Calculated properties

Within B2GP-PLYP-D3(BJ)//ωB97X-D3(BJ), gas-phase electron-impact dissociative ionization of Co(CO)₂(NO)·py to neutral Co(CO)₂(NO) + pyridine⁺, with 2 electrons outgoing (py: pyridine) (remark: not checked against measurements) is found to have a 0 K thermochemical limit for the reaction of 10.35 eV.